Calculated properties

Formula; Symmetry; Theory; Result
Nb4AlC2; Cmcm; r2SCAN; "root-mean-square Fermi velocity 3.76 10⁵ m/s; plasma frequency along a 4.19 eV; plasma frequency along b 2.54 eV; plasma frequency along c 3.13 eV"
Ba2Na3Si2; C2/m, monoclinic; r2SCAN; "root-mean-square Fermi velocity 3.33 10⁵ m/s; plasma frequency along a 1.62 eV; plasma frequency along b 2.61 eV; plasma frequency along c 1.85 eV"
A15 Mo3Si; -; r2SCAN; "root-mean-square Fermi velocity 6.43 10⁵ m/s; plasma frequency along a 5.75 eV; plasma frequency along b 5.75 eV; plasma frequency along c 5.75 eV"
AlGa4Co; I4/mcm, tetragonal; r2SCAN; "root-mean-square Fermi velocity 3.62 10⁵ m/s; plasma frequency along a 2.79 eV; plasma frequency along b 2.79 eV; plasma frequency along c 3.22 eV"
AuNb; Cmme, orthorhombic; r2SCAN; "root-mean-square Fermi velocity 6.32 10⁵ m/s; plasma frequency along a 6.92 eV; plasma frequency along b 6.34 eV; plasma frequency along c 5.09 eV"
C14 Laves phase Cu3Mg2Si; -; r2SCAN; "root-mean-square Fermi velocity 8.48 10⁵ m/s; plasma frequency along a 4.58 eV; plasma frequency along b 4.58 eV; plasma frequency along c 6.57 eV"
Zr4InN3; P63/mmc, hexagonal; r2SCAN; "root-mean-square Fermi velocity 3.63 10⁵ m/s; plasma frequency along a 2.41 eV; plasma frequency along b 2.41 eV; plasma frequency along c 2.56 eV"
TaPbS2; P63/mmc, hexagonal; r2SCAN; "root-mean-square Fermi velocity 7.44 10⁵ m/s; plasma frequency along a 5.14 eV; plasma frequency along b 5.14 eV; plasma frequency along c 2.69 eV"
V3Sb; Pm-3m; r2SCAN; "root-mean-square Fermi velocity 3.30 10⁵ m/s; plasma frequency along a 2.59 eV; plasma frequency along b 2.59 eV; plasma frequency along c 2.59 eV"
NbMo4; R-3m; r2SCAN; "root-mean-square Fermi velocity 8.43 10⁵ m/s; plasma frequency along a 7.25 eV; plasma frequency along b 7.25 eV; plasma frequency along c 7.47 eV"
NiZr2Si; P21/m, monoclinic; r2SCAN; "root-mean-square Fermi velocity 3.00 10⁵ m/s; plasma frequency along a 3.00 eV; plasma frequency along b 3.91 eV; plasma frequency along c 2.78 eV"
AuPt3; Pm-3m, cubic; r2SCAN; root-mean-square Fermi velocity 5.58 10⁵ m/s